We ran hybrid DFT (HSE06) on a Be<sub>B</sub> center in hexagonal boron nitride (net magnetization 1 μB (q = 0), 0 μB (q = -1)) (remark: from an extrapolated curve; such values missed their lab check) and found that its relaxation energy in charge state 0, from the equilibrium geometry of charge state -1 is 0.28 eV and its S<sub>HR</sub> in charge state 0, from the geometry of charge state -1 is 2.1.

We ran r2SCAN+rVV10 on a Zr adatom on Ru(0001) (remark: the program warned about an electronic state) and found that its shortest interatomic distance to Ru at the top of the lowest hopping barrier is 2.42 Å, its perpendicular height at the transition state for the most favourable hop, referenced to the clean surface's highest atom is 1.95 Å, its Bader charge at the saddle point of the lowest-barrier hop is 1.22 e and its abs(m<sub>s</sub>) of the adatom from Hirshfeld partitioning, saddle point of the lowest-barrier hop is 0.00 Bohr magnetons.

When neodymium-doped ZrO<sub>2</sub> in the polar Pca2_1 phase, Nd on 6.25% of cation sites with compensating V_O on 1.56% of O sites (ε<sub>xx</sub> = ε<sub>yy</sub> = 0% referred to the polar phase's (111) plane, this phase's own lowest-energy orientation, one SQS realization, Zr<sub>30</sub>Nd<sub>2</sub>O<sub>63</sub>) is calculated with DFT (r2SCAN) (remark: not checked against measurements), the relative energy (polar Pca2_1 film = 0) is 0.0 meV per formula unit.

When the (Sc<sub>Ga</sub>–Li<sub>Ga</sub>) defect complex in wurtzite gallium(III) nitride (space group P6<sub>3</sub>mc, no. 186) (net magnetization 2 μB (q = 0), 1 μB (q = -1)) is calculated with DD-r2SCAN (remark: the spin is unsure; such values missed their lab check), the effective phonon energy ħΩ in charge state 0, along the 0/-1 configuration coordinate is 36 meV, the relaxation energy in charge state -1, from the equilibrium geometry of charge state 0 is 0.74 eV, the S<sub>HR</sub> in charge state -1, from the geometry of charge state 0 is 16, the effective phonon energy ħΩ in charge state -1, along the 0/-1 configuration coordinate is 43 meV and the emission FWHM at 0 K for electron capture in charge state 0 is 0.42 eV.

When an ordered alloy with Ge on 1 of 8 Ga sites in GaAs (space group F-43m) (neutral Ga7GeAs8 cell of symmetry F-43m, in shear on (111) along [11-2], other stresses relaxed) is calculated with DFT (r2SCAN), the true stress in shear at 42% strain is 5.62 GPa, the true stress in shear at 45.5% strain is 5.70 GPa and the true stress in shear at 49% strain is 5.58 GPa.

When an O vacancy with added H near the interface of amorphous Al2O3 on amorphous InGaZnO4 (0.4 Å into the amorphous Al2O3 from interface 2) is calculated with hybrid DFT (HSE06) (remark: one site in one model; the defect moves or rebonds away from this site; an unsure charge correction; a lower structure may be missing; the passivant doesn't stay bonded at the defect; its depth differs with its charge; not checked against measurements), the E<sub>b</sub>(H) referenced to H interstitial 5.2 Å inside a-Al<sub>2</sub>O<sub>3</sub>, bound > 0, E<sub>F</sub> = E<sub>V</sub> of a-InGaZnO<sub>4</sub> is 0.20 eV, the binding energy (positive if bound) relative to interstitial H 5.2 Å into the amorphous Al<sub>2</sub>O<sub>3</sub>, Fermi level at mid-gap of amorphous InGaZnO<sub>4</sub> is 0.20 eV and the H binding energy relative to interstitial H 5.2 Å into a-Al<sub>2</sub>O<sub>3</sub>, positive if bound, E<sub>F</sub> at the CBM of a-InGaZnO<sub>4</sub> is 0.20 eV.

When the reaction O-Sn(NMe2)3* + H2S → O-Sn(NMe2)2(SH)* + HNMe2 (co-reactant's ligand exchange; following O-H* + Sn(NMe2)4 → O-Sn(NMe2)3* + HNMe2; the grafted Sn is bonded to one O of the surface) on (101) surface of α-cristobalite SiO<sub>2</sub> with 4.9 Q³ silanols per nm² (calculated in a cell of 1.63 square nanometers) is calculated with transition-state theory on HSE06-D3(BJ)//r2SCAN+rVV10 with a ωB97M-V cluster correction (remark: r2SCAN+rVV10 missed its lab check on barriers), the decadic logarithm of the rate of passage over the barrier (s⁻¹ per empty site) starting from gas at 1 Torr and 100 °C is 3.3, the decadic logarithm of the rate of passage over the barrier (s⁻¹ per empty site) starting from gas at 1 Torr and 200 °C is 2.9, the decadic logarithm of the rate of passage over the barrier (s⁻¹ per empty site) starting from gas at 1 Torr and 300 °C is 2.6, the decadic logarithm of the rate of passage over the barrier (s⁻¹ per empty site) starting from gas at 1 Torr and 400 °C is 2.4, the log10 of k in s⁻¹ for the step from an intermediate over the barrier at 100 °C is 9.2 and the log10 of k in s⁻¹ for the step from an intermediate over the barrier at 200 °C is 9.9.

When a Fe<sub>i</sub> center in ζ-niobia (Δμ<sub>i</sub> = 0 for all elements, relative to the elemental phases) is calculated with rev-vdW-DF2 with HSE06 band edges (remark: a lower state may be missing; not checked against measurements), the energy of defect formation with the Fermi level at the gap centre is -1.72 eV and the stable charge state q at midgap E<sub>F</sub> is 3 e.

When the gas-phase ligand exchange Pt(acac)2 + SiCl4 → Pt(acac)Cl + SiCl3OC(CH3)(CHC(CH3)(O)) (acac: acetylacetonate) is calculated with ωB97X-D3(BJ), the entropy of reaction at 298 K and 1 bar is 65.9 J/(mol K) and the ΔZPE_rxn is -6.6 kJ mol⁻¹.

We ran DFT-PBEsol on a 6-atom Fe nanocluster on a bare rutile TiO<sub>2</sub>(110) support (most stable configuration found, no reaction with the surface) (remark: the same calculation in r2SCAN+rVV10 missed its lab check; depends on the slab's thickness) and found that its binding energy per atom relative to isolated adatoms (positive = bound) is 0.66 eV, its detachment energy of one atom to an isolated adatom is 1.19 eV, its per-atom energy with the bulk metal as zero is 1.64 eV, its E<sub>b</sub> = (E<sub>slab</sub> + n E<sub>atom</sub> − E<sub>cluster</sub>/slab)/n is 4.02 eV, its ΔE of fission into supported clusters of size 4 and 2 is 1.77 eV and its ΔE of fission into supported clusters of size 3 and 3 is 1.98 eV.

We ran r2SCAN with semicore states on a Zn atom (bonded to 5 O at 1.94 to 2.41 Å) in a-GaZnO (Ga:Zn = 1:5) (quenched sample no. 7, free of defects) (remark: such values missed their lab check; a learned potential made the glass) and found that its ⁶⁷Zn C_Q is 29.2 MHz.

We ran optB88-vdW//rev-vdW-DF2 on the reaction Ti(N(CH3)2)Cl* → TiCl* + N(CH3)2* on Si/Ti-terminated Ti5Si3(0001) (remark: the same calculation in rev-vdW-DF2 missed its lab check; the program warned about an electronic state) and found that its barrier height from the adsorbed reactant to the transition state is 0.52 eV.

We ran rev-vdW-DF2 on the reaction Rh(EtCp)(chd)* → Rh(EtCp)* + chd* on Rh(211) precovered with 7.9 O per nm² (1.78 nm² cell, chd: 1,3-cyclohexadiene) (remark: this method missed its lab check on clean surfaces' barriers; the layer rearranges into a higher form than its reference, and a lower one may exist; it binds differently on the clean surface) and found that its ΔE<sub>TS</sub> relative to the clean surface (gas-phase reference for both) is 2.30 eV.

When the first transition state in the aqueous cleavage of the Si-Si bond of SiH2(OH)-SiH3 (a cluster model of silicon) by HF with H3O⁺ (3 further explicit waters, etchant at 1 mol/L, its parts already together, associative path; at this point: Si-F forms and 3 H transfers) is calculated with B3LYP-D4/C-PCM, the distance between the central Si and the leaving Si is 2.345 Å, the unsigned wavenumber of the imaginary mode is 228 cm^-1, the internuclear distance of the nascent Si–F bond is 2.205 Å and the bond angle between the attacking and departing groups is 80 deg.

When the recoil ejection of InF from the surface of fluorinated bixbyite In2O3(111), with 10.1 F per nm² (kick along the outward normal to the group InF as a whole with ligands that it shared with its neighbours, which has 2 In-O, 3 In-F and 1 F-In bonds to the surface and whose In lies 1.32 Å below the highest atom, 1.78 nm² cell at 0 K, one trajectory after a recoil of 11.77 eV, the departing fragment being the kicked atoms with any ligands that hung on them, less any that have broken away) is calculated with r2SCAN molecular dynamics, the upward displacement of the departing fragment at t = 120.39 fs is 3.50 Å, the upward displacement of the departing fragment at t = 155.01 fs is 4.04 Å and the upward displacement of the departing fragment at t = 189.98 fs is 4.52 Å.

We ran r2SCAN+rVV10 on a parallel bilayer of GaSe-type AlSe on ZrS2 with its upper layer shifted 1/6 of the cell's long diagonal from AbC CaaC stacking (sites lettered bottom to top, anions in capitals, strained to a common lattice, AbC AbbA at 1/3) (remark: not checked against measurements) and found that its energy relative to AbC AbbA stacking is 42.60 meV per unit cell, its van der Waals gap (distance between facing atomic planes) is 3.507 Å and its dipole potential step (upper vacuum relative to lower vacuum) is 125.4 mV.

When P on O's site in wurtzite BeO (space group P63mc) (neutral, 1 unpaired electron) is calculated with PBEsol (partly with r2SCAN force constants) + T-matrix (remark: not checked against measurements; leaves out scattering by the defect's spin or reorientation; the change in the bonds probably reaches beyond the atoms calculated; from a small supercell, whose images affect the defect strongly; rough, as an atom is too loosely held to be harmonic), the lowest phonon scattering resonance frequency (sharp or broad) from phase-shift analysis is 0.89 THz.

When the first transition state in the aqueous cleavage of the Si-H bond of SiH2(SiH3)-H (a cluster model of silicon) by HF2⁻ with NH4⁺ (3 further explicit waters, etchant at 1 mol/L, its parts already together, associative path; at this point: Si-F forms and H transfer) is calculated with B3LYP-D4/C-PCM, the length of the Si–H bond to the leaving group is 1.488 Å, the unsigned wavenumber of the imaginary mode is 51 cm^-1, the internuclear distance of the nascent Si–F bond is 2.002 Å and the bond angle between the attacking and departing groups is 84 deg.

When an extra Al atom in amorphous Hf2Si2O5N2 (charge +3, Fermi level at mid-gap, mean over cells' lowest sites) is calculated with r2SCAN+rVV10 on r2SCAN geometries (remark: not checked against measurements; a learned potential made the glass), the E<sub>sol</sub> vs. bulk Al is -2.16 eV and the insertion energy relative to an isolated Al atom is -5.90 eV.

When the reaction MoO2(acac)2* → MoO2(acac)* + acac* on Mo(110) precovered with 1.7 acac per nm² (1.75 nm² cell, acac: acetylacetonate) is calculated with optB88-vdW//rev-vdW-DF2 (remark: the same calculation in rev-vdW-DF2 missed its lab check on clean surfaces' barriers; the layer rearranges into a higher form than its reference, and a lower one may exist; the search may have missed a lower arrangement of the layer), the barrier height from the adsorbed reactant to the transition state is 1.18 eV, the TS energy vs. gas-phase reactant is -4.38 eV and the ΔE<sub>TS</sub> relative to the clean surface (gas-phase reference for both) is 1.54 eV.

We ran PBE0-D4//rev-vdW-DF2 on solid Ga2(C6H12NO)2(Me)4 (C6H12NO has SMILES CC([O-])=NC(C)(C)C) (molecular crystal, space group P-1, hypothetical packing copied from the Al analogue) (remark: the same calculation in rev-vdW-DF2 missed its lab check on differences between like compounds; melting and decomposition are ignored; this method overstates metal-organics' vapor pressures, on average over tenfold; a free molecule has an imaginary mode) and found that its decimal logarithm of the saturated vapour pressure in Pa at -25 °C is 0.2.

We ran G0W0@ωB97X-D3(BJ)//ωB97X-D3(BJ) on gaseous In(O)H (name: hydridooxoindium) and found that its E<sub>B</sub> of occupied level 1 (numbered from the HOMO, degenerate levels grouped) is 9.4 eV.

When the reaction Al(CH3)2Cl* → Al(CH3)Cl* + CH3* on Al-terminated γ-TiAl(110) precovered with 17.5 Al per nm² (1.37 nm² of surface per periodic cell) is calculated with RPBE//rev-vdW-DF2 (remark: an adsorbed state may be short-lived; the barrier may be too high, as the path starts above the reactants' lowest state), the barrier height from the adsorbed reactant to the transition state is 0.69 eV.

When As-substituted ZnSe (F-43m, Se-site dopant fraction 6.25%, dopant concentration 1.4×10²¹ cm⁻³) (without spin-orbit coupling, periodic arrangement of neutral dopant atoms, undoped bulk r2SCAN cell dimensions) is calculated with DFT (r2SCAN) (remark: not checked against measurements), the number of free holes contributed by each dopant atom is 1.

When interstitial O near the interface of amorphous HfO2 on amorphous In3GaZn2O8 (5.8 Å into the amorphous In3GaZn2O8 from interface 2, bonded to 1 O at charge +2, bonded to 1 Ga + 2 In + 1 Zn at charge -2, Fermi level at the VBM of amorphous In3GaZn2O8, against O2 molecules) is calculated with HISS (remark: one site in one model; the defect moves or rebonds away from this site; not converged with the cell's size; its depth differs with its charge; not checked against measurements), the formation energy, charge state +1 is 0.02 eV.

We ran DFT-PBEsol on rutile TiO2 with 2 Sc for Ti and 1 O vacancy in 8 formula units (lowest arrangement found, (110) film clamped to the lattice of RuO2, space group Imm2, the ideal rutile cell's axes a ≤ b) (remark: not checked against measurements; for one orientation of the dopants; the film keeps a shear from its dopants' order) and found that its lattice parameter a is 4.575 Å, its cell parameter along the b axis is 4.575 Å and its lattice parameter c is 3.096 Å.

We ran DD-RSH-CAM on a B<sub>Ga</sub> center in AlGaSb<sub>2</sub> (space group P-4m2, no. 115) (ordered alloy) and found that its sole stable charge state is 0.00 e.

We ran DFT (r2SCAN) on interstitial Cu diffusion in NbSi<sub>2</sub> (niobium disilicide) (space group P6<sub>2</sub>22, no. 180) and found that its μ(Cu) at the transition state is 0 Bohr magnetons, its saddle-point relaxation volume is 15.6 Å^3, its minimum Cu-Si distance at the transition state is 2.11 Å and its minimum Cu-Nb distance at the transition state is 2.50 Å.

We ran detailed balance with unit sticking on rev-vdW-DF2 on HCHO on the θ-CuAl<sub>2</sub>(101) surface terminated by Al and Cu (remark: this method missed its lab check on binding energies) and found that its desorption rate constant at 200 °C, log10(k/s⁻¹) is 1.1, its desorption rate constant at 300 °C, log10(k/s⁻¹) is 3.9 and its desorption rate constant at 400 °C, log10(k/s⁻¹) is 5.9.

We ran r2SCAN+rVV10 with HSE06 band edges on a F<sub>i</sub> center in stibnite antimony(III) sulfide (remark: a lower state may be missing; the guest may have taken a host atom's site) and found that its (+3/+1) transition level above the valence band is 0.51 eV and its (+3/+1) transition level below the conduction band is 1.32 eV.

We ran r2SCAN+rVV10//rev-vdW-DF2 on the reaction Pt(Cp)* + O* → Pt(cyclo[CCHCHCHCH])* + OH* on Pt(111) (remark: the same calculation in rev-vdW-DF2 missed its lab check) and found that its reaction barrier referenced to the separately adsorbed reactants is 1.19 eV.

When the product complex of the gas-phase silylation Rh(EtCp)(cod) + SiH4 → Rh(SiH3)(cod) + EtCpH (singlet; EtCpH: 1-ethylcyclopentadiene, cod: 1,5-cyclooctadiene) is calculated with PW6B95-D3(BJ)//ωB97X-D3(BJ) (remark: not checked against measurements), the enthalpy relative to the separated reactants at 298 K is 34.8 kJ mol⁻¹.